Calculated properties

Formula	Space group	Functional	Maximum local magnetic moment [Bohr magnetons]	Spontaneous magnetization [T]	min(E_non-FM) − EFM [meV per magnetic atom]
LiCuNi2O6	R3	r2SCAN+rVV10	0.87	0.27	11